[RPBE] NiAs-type RhTe (101̄0) surface: adsorption energy of O by RPBE = 1.74 eV, adsorption energy of CO by RPBE = -1.17 eV, adsorption energy of O less that of CO by RPBE = 2.91 eV
[RPBE] Rh₃Ti₆Y (010) surface (Cmcm, #63): adsorption energy of O by RPBE = -1.92 eV